* a-InGaZnO₄ at a low density of 5.53 g/cm³, O atom (bonded to 2 Ga and 2 Zn; to 1 In, 2 Ga and 2 Zn without the defect; 3.87 Å from the defect) at an O vacancy (charge 0; the missing O was bonded to 3 In; nearest metals In at 1.8 Å, In at 2.3 Å, In at 2.3 Å, Ga at 3.6 Å and Zn at 3.6 Å): LAK on r2SCAN geometries (remark: such values missed their lab check; a learned potential made the glass) C_Q (e²qQ/h) of ¹⁷O 3.06 MHz
* α-quartz silicon(IV) oxide, cadmium at the silicon position (CdSi), under the most favourable growth conditions for the dopant, Δμ_Cd = -1.67 eV and Δμ_Si = -6.86 eV relative to the elemental phases: r2SCAN with HSE06 band edges + a polaron self-interaction correction (remark: not converged with the cell's size; not checked against measurements) energy of formation for net charge -1 with the electron chemical potential at the VBM 7.49 eV, formation energy for E_F in the middle of the band gap 3.60 eV